DFT results

| crystal | symmetry | system | method | remark | result |
|---|---|---|---|---|---|
| ordered W0.5Mo0.5S0.5Te1.5 | Pmc21, No. 26 | atomically thin sheet, number of layers: 2 | rev-vdW-DF2 | doubtful | ionization energy 4.5 eV |
| ordered Si0.5Sn0.5 | Imm2, No. 44 | (100) slab, 8.4-Å-thick slab passivated with hydrogen | revPBE+D3(BJ) | doubtful: it includes the strain energy of another functional's geometry | surface energy relative to the bulk and H2 molecules 0.455 J/m² |
| lithium vanadium oxyfluoride (Li2VO2F) | C2/m, No. 12 | - | DFT-PBEsol | - | volume 8 Å³/atom |
| Ga3PBi2 | Imm2, No. 44 | - | r2SCAN+SOC | - | density of states within about 0.2 eV of the Fermi level 0.044 states/eV per atom |
| Cd3SeTe2 | I-4m2, No. 119 | (100) slab, 6.8-Å-thick slab | DFT-PBEsol | - | surface energy 0.3 J/m2 |
| Pt2Mo-type VNi2 | - | - | DFT-PBEsol | - | density of states within about 0.2 eV of the Fermi level 0.849 states/eV per atom; mean Fermi velocity 3.526 10⁵ m/s |
| W2MoSi6 | C2/m | (001) surface, 4.5 Å film | WC | - | work function 4.7 eV |
| PdNiGeSi | Pmn21, No. 31 | (010) slab, 17.2-Å-thick slab | DFT-r2SCAN | - | density of states within about 0.2 eV of the Fermi level 0.386 states/eV per atom |
| ordered Sc0.5In0.125Al0.125Ga0.25N | P2/m, No. 10 | - | PET-OMAD-S (machine-learned potential) | - | energy of formation -1.1 eV/atom |
| calcium nitride fluoride (Ca2NF) | R-3m, No. 166 | neutral N vacancy (VN), calculated in a cell of 28 atoms | DFT-PBE | - | net spin moment of the cell 1 μB; largest spin moment on one atom 0.021 μB |
| LiAg | P4/mmm, No. 123 | - | DFT (LDA) | doubtful | density of states within about 0.4 eV of the Fermi level 0.257 states/eV per atom |
| AgAl | I41/amd, No. 141 | (001) slab, 6.3-Å-thick slab | DFT-PBE | - | mean distance to the nearest neighbour 2.857 Å; distance between the film's outermost nuclei 4.122 Å; shortest distance between two atoms 2.857 Å |
| ordered W0.75Mo0.25Si2 | P2/m, No. 10 | substitutional As impurity at the Si site (AsSi) (site 1 of 4), 6.25% As-doped | DFT-r2SCAN | - | lattice constant a 4.529 Å; lattice constant b 4.558 Å; lattice constant c 7.879 Å; mean distance from the doped site to its 10 nearest neighbours 2.654 Å; change in volume per atom 1.006 % |
| SrMgSnZrO6 | I-4, No. 82 | - | DFT-r2SCAN | - | volume 13 Å³/atom |
| ordered Sn0.25Ge0.75 | R3m, No. 160 | +0.5% biaxial strain in the (0001) plane ({111} of the parent cubic lattice) | DFT-PBEsol | - | density of states within about 0.4 eV of the Fermi level 0.085 states/eV per atom |
| ordered Zr0.5Ti0.5O2 | P2/c, No. 13 | - | DFT-PBE | - | volume 13 Å³/atom |
| ordered Al0.4In0.4Ga0.2P0.6As0.4 | Pm, No. 6 | - | HSE06+D3(BJ) | doubtful: it includes the strain energy of another functional's geometry | energy of mixing from In4GaP3As2 and Al4GaP3As2 in the R3m structure 1.134 meV/atom |
| B1 magnesium sulfide | - | (001) slab, 15.5-Å-thick slab | DFT-PBEsol | - | electron affinity 2.7 eV |
| ordered Ba0.5Sr0.25Ca0.25TiO3 | Imm2, No. 44 | - | DFT-PBE | - | hole mass (harmonic mean over directions) 1.198 m_e |
| HfSSe | P2/m, No. 10 | atomically thin sheet, number of layers: 3 | r2SCAN+D3(BJ) | - | hole mass (harmonic mean over directions) 0.209 m_e |
| ordered W0.5Mo0.5Se2 | P-6m2, No. 187 | neutral Se-on-W antisite (SeW), 24-atom supercell, elemental reference states | PBE+D3(BJ) | - | defect formation energy 4.8 eV |
| antifluorite potassium oxide | Fm-3m, No. 225 | (110) slab, 4.5-Å-thick slab | DFT-PBEsol | - | electron affinity 1.3 eV |
| MoSi2-type Ti2Zn | - | neutral Zn vacancy (VZn), calculated in a cell of 27 atoms | DFT-PBE | - | density of states within about 0.4 eV of the Fermi level 0.938 states/eV per atom |
| Si3CGe2 | I-4m2, No. 119 | (100) slab, 7.2-Å-thick slab | DFT (LDA) | - | surface energy 1.1 J/m2 |